Calculated properties

Formula & Symmetry & System & Functional & Remark & Energy of substitution [eV] \\
\hline
TiTaGe & I4/mmm & Nb substituting for Ta, 1 in 10 & SCAN & doubtful: it includes the strain energy of another functional's geometry & -0.13 \\
MgPb2Sn2S5 & R3m & Se substituting for S (site 3 of 5), 1 in 15 & GGA-PBEsol & - & 0.17 \\